{"formula": "amorphous SiO₂ surface with an OH density of 4.1 nm⁻²", "case": "reaction O-H* + Si2Cl6 → O-SiCl3* + SiHCl3, 1.45 nm² cell, gas at 10 Pa", "xc": "transition-state theory on optB88-vdW//r2SCAN+rVV10", "remark": "r2SCAN+rVV10 missed its lab check on sticking probabilities; a lower path may exist; one patch of a glass that a learned potential made; the slab has a lower form; with estimated vibrations", "log10 of the forward rate constant from the adsorbed state (s⁻¹) at 250 °C": -5.1}